MS2 gives NbTiSi4 in Amm2 (remark: doubtful: it includes the strain energy of another functional's geometry) a formation energy per atom of -0.36 eV per atom.

LDA predicts that half-Heusler TiNiSb has a calculated VBM–CBM gap of 0.00 eV.

PET-OMAD-S (machine-learned potential) predicts that hexagonal VWC$_2$ in P$\bar{6}$m2, #187 has a mean atomic volume of 11.2 Å³ per atom.

LDA predicts that monoclinic Pt$_2$Co$_2$SiGe$_3$ in Pm, #6 (remark: doubtful: it includes the strain energy of another functional's geometry) has a formation energy per atom of -0.51 eV per atom.